Within r2SCAN meta-GGA, a random alloy of CaIr0.75Pt0.25O3 [Cmcm] is found to have an average first-neighbour Ir–O interatomic distance of 2.02 Å and an average first-neighbour Pt–O interatomic distance of 2.03 Å.

A random alloy of Ni0.875Mg0.125MoO4 [P2/c] was studied in r²SCAN+U, where its average first-neighbour Ni–O interatomic distance equals 2.06 Å and its average first-neighbour Mg–O interatomic distance equals 2.08 Å.